Computed values

free-standing (-111) slab of monoclinic (P21/c) ZrO2 with 6 cation layers, bare, doped with 2 Sm for Zr and 1 O vacancy per 44 Å² cell, dopants in the second cation layer by r2SCAN+rVV10 (remark: not checked against measurements; includes a move of the O vacancy to the surface) → average ECN of Sm 7.25, average length of the bonds formed by samarium 2.348 Å, avg. Sm partial charge (Bader) 2.14 e, shortest Sm–Sm distance 3.68 Å, distance from the O vacancy to the nearest Sm atom 4.62 Å, mean change of the bond vectors well away from the dopants 0.08 Å